Formula	Space group	Case	Functional	Remark	Result
Zr6Ti4ZnAg	I4/mmm	-	r2SCAN+rVV10	-	D(E) averaged from about 0.4 eV below to about 0.4 eV above EF 1.090 states/eV per atom
Mg2PdZn	#71	-	r2SCAN+SOC	-	D(E) averaged from about 0.4 eV below to about 0.4 eV above EF 0.288 states/eV per atom
HfTe4Ti	#119	-	DFT (r2SCAN)	-	D(E) averaged from about 0.4 eV below to about 0.4 eV above EF 0.520 states/eV per atom
CaCuGa3	#22	-	DFT (r2SCAN)	-	D(E) averaged from about 0.4 eV below to about 0.4 eV above EF 0.320 states/eV per atom; ω_max(Γ) of the simulation cell 248.0 cm^-1
Ga4Al2BSb7	R3m	-	DFT-PBEsol	-	D(E) averaged from about 0.4 eV below to about 0.4 eV above EF 0.060 states/eV per atom; Hill-averaged shear modulus GH 31.87 GPa; isotropic Young's modulus in the Voigt–Reuss–Hill (VRH) scheme 80.41 GPa; stiffness matrix element C11 100.3 GPa; stiffness matrix element C12 34.90 GPa; stiffness matrix element C13 29.49 GPa
MoPt8W	#83	-	optB86b-vdW	-	D(E) averaged from about 0.4 eV below to about 0.4 eV above EF 0.883 states/eV per atom; mixing energy relative to MoPt4 and WPt4 in the I4/m structure -0.091 meV per atom
Ag10InSn	#12	-3% biaxial strain parallel to (001)	DFT-PBEsol	doubtful	D(E) averaged from about 0.4 eV below to about 0.4 eV above EF 0.308 states/eV per atom; energy relative to the unstrained structure 6.866 meV per atom
PdPtSn2	#31	-	rMS-RPBEl	-	D(E) averaged from about 0.4 eV below to about 0.4 eV above EF 0.267 states/eV per atom; mixing energy relative to PdSn and PtSn in the Pnma structure -13.25 meV per atom
AgPdZr4	#123	-	GAM	-	D(E) averaged from about 0.4 eV below to about 0.4 eV above EF 0.667 states/eV per atom
MnPdTiZr	#99	-	DFT (r2SCAN)	-	D(E) averaged from about 0.4 eV below to about 0.4 eV above EF 0.711 states/eV per atom; ω_max(Γ) of the simulation cell 302.2 cm^-1
OSSn	#18	-	DFT (r2SCAN)	-	D(E) averaged from about 0.4 eV below to about 0.4 eV above EF 0.064 states/eV per atom
MnPbSeTe	P4mm	-	rVV10+SOC	not the ground state	D(E) averaged from about 0.4 eV below to about 0.4 eV above EF 0.248 states/eV per atom; largest local spin magnetic moment μ_spin 4.294 μ_B; largest single-atom μ_orb (magnitude) 0.023 μ_B
BaPd6Sn3Sr2	#12	-	DFT-PBEsol	-	D(E) averaged from about 0.4 eV below to about 0.4 eV above EF 0.532 states/eV per atom; Hill-averaged shear modulus GH 27.05 GPa; isotropic Young's modulus in the Voigt–Reuss–Hill (VRH) scheme 70.66 GPa; ω_max(Γ) of the simulation cell 198.4 cm^-1; mixing energy relative to BaPd2Sn and SrPd2Sn in the R-3m structure 2.569 meV per atom; Hill-averaged Poisson ratio 0.306
Ge3SiTa4Ti4	#38	-	rev-vdW-DF2	-	D(E) averaged from about 0.4 eV below to about 0.4 eV above EF 0.629 states/eV per atom
triniobium aluminide	#123	-	HSE03	-	D(E) averaged from about 0.4 eV below to about 0.4 eV above EF 0.574 states/eV per atom; ω_max(Γ) of the simulation cell 314.7 cm^-1
ReVZr2	#166	-	DFT-PBEsol	-	D(E) averaged from about 0.4 eV below to about 0.4 eV above EF 0.941 states/eV per atom; Hill-averaged shear modulus GH 58.94 GPa; isotropic Young's modulus in the Voigt–Reuss–Hill (VRH) scheme 157.0 GPa; stiffness matrix element C11 229.2 GPa; stiffness matrix element C12 114.8 GPa; stiffness matrix element C13 119.2 GPa